hafnium(IV) silicate (I4₁/amd), (V(Si)–P(Si)) defect complex, charge 0, spin 1/2, about C1 symmetry, nucleus: P with 4 O at 1.54 to 1.55 Å, part of the defect, 4.4 Å from the atom with the most spin by PBEsol on HSE06 geometries (remark: the isotropic part lacks core polarization; in a test radical the isotropic part was over 25% off the all-electron value) -> isotropic ³¹P hyperfine coupling a -0.32 MHz, axial ³¹P hyperfine coupling b (A∥ = a + 2b) 0.43 MHz